First-principles data

With DFT-r2SCAN, we obtain for CuMnHf4P2 [Pm] a N(E_F) with SOC of 0.40 per eV per atom and a cohesive energy with SOC of 5.55 eV/atom. Calculations on In5PtBa [P4/mmm] with DFT-r2SCAN yield a N(E_F) with SOC of 0.34 per eV per atom. Calculations on Nb5Ti5Sb6 [Amm2] with DFT-r2SCAN yield a N(E_F) with SOC of 0.57 per eV per atom. With DFT-r2SCAN, we obtain for Ir3W2V [Pmmm] a N(E_F) with SOC of 0.59 per eV per atom and a cohesive energy with SOC of 6.87 eV/atom. With DFT-r2SCAN, we obtain for NpPd2Au3 [Imm2] a N(E_F) with SOC of 0.24 per eV per atom. With DFT-r2SCAN, we obtain for CaOs2P2 [I4/mmm] a N(E_F) with SOC of 0.28 per eV per atom and a cohesive energy with SOC of 5.60 eV/atom. Calculations on Bi5Zn2Sr5 [C2/m] with r2SCAN+rVV10 yield a N(E_F) with SOC of 0.29 per eV per atom. Calculations on SnAlAu5 [C2/c] with DFT-r2SCAN yield a N(E_F) with SOC of 0.32 per eV per atom. Calculations on GaMn3Hf2 [R-3m] with DFT-r2SCAN yield a N(E_F) with SOC of 0.74 per eV per atom. Calculations on Al6Ir5 [Immm] with DFT-r2SCAN yield a N(E_F) with SOC of 0.24 per eV per atom and a cohesive energy with SOC of 5.82 eV/atom. Calculations on PtFe3P4 [Pm] with DFT-r2SCAN yield a N(E_F) with SOC of 0.16 per eV per atom and a cohesive energy with SOC of 4.43 eV/atom. With DFT-r2SCAN, we obtain for WMnCo [Imma] a N(E_F) with SOC of 0.56 per eV per atom and a cohesive energy with SOC of 5.08 eV/atom. Calculations on AuSbPo [C2/c] with r2SCAN+rVV10 yield a N(E_F) with SOC of 0.16 per eV per atom. With DFT-r2SCAN, we obtain for Ir7Ca4Sb6 [Im-3m] a N(E_F) with SOC of 0.38 per eV per atom. With DFT-r2SCAN, we obtain for HfMn4Zn [F-43m] a N(E_F) with SOC of 0.55 per eV per atom and a cohesive energy with SOC of 3.41 eV/atom. With DFT-r2SCAN, we obtain for Al2Pd3NiHf2 [P3m1] a N(E_F) with SOC of 0.58 per eV per atom. Calculations on AuPdCs2Br6 [I4/mmm] with r2SCAN+rVV10 yield a N(E_F) with SOC of 0.17 per eV per atom. With DFT-r2SCAN, we obtain for YMnIrSi2 [I-4m2] a N(E_F) with SOC of 0.31 per eV per atom and a cohesive energy with SOC of 5.55 eV/atom. Calculations on LaPdPtZn [R3m] with DFT-r2SCAN yield a N(E_F) with SOC of 0.39 per eV per atom. With DFT-r2SCAN, we obtain for Sc2Ir2Ga [Immm] a N(E_F) with SOC of 0.43 per eV per atom. With DFT-r2SCAN, we obtain for ZnAc3Ge [C2/m] a N(E_F) with SOC of 0.78 per eV per atom. With DFT-r2SCAN, we obtain for MnPd3Pt [Cmcm] a N(E_F) with SOC of 0.90 per eV per atom. With DFT-r2SCAN, we obtain for Au3Pd4Cr [Pmma] a N(E_F) with SOC of 0.71 per eV per atom. With DFT-r2SCAN, we obtain for NpAg3F8 [I4/mmm] a N(E_F) with SOC of 0.67 per eV per atom.